## monoclinic HfO2, N dopant on an O site paired with a Ta dopant on a Hf site
HSE06 results
remark: N_O–Ta_Hf(+6) has rearranged away from the named sites; N_O–Ta_Hf(+6) may not be converged; shallow levels aren't counted
most positive stable net charge: 6 e

## GaN, Fe dopant on a Ga site paired with a P dopant on a N site
HSE06 results
remark: shallow levels aren't counted
most positive stable net charge: 1 e
lowest stable charge state: -1 e